DFT results

r²SCAN ΔSCF on r²SCAN+rVV10 geometries gives an O atom (bonded to 2 Si of the surface) of adsorbed atomic O on bare CoSi₂(111) slab whose topmost trilayer is Si–Co–Si (surface coverage 0.91 nm⁻²) (remark: its lab check passed, but had no case like this; a bond of the surface opens) an O 1s binding energy (referenced to the Fermi level, calibrated to one measured line) of 530.27 eV.
r²SCAN ΔSCF on r²SCAN+rVV10 geometries gives an O atom (in C5MoO5; bonded to C, and to Co of the surface; one of 2 alike) of reacted Mo(CO)6 (split into C5MoO5 (on Co) and CO (on Co)) on clean Co(0001) surface (surface coverage 1.19 nm⁻²) (remark: its lab check passed, but had no case like this; other products may be lower) an O 1s binding energy (referenced to the Fermi level, calibrated to one measured line) of 531.09 eV.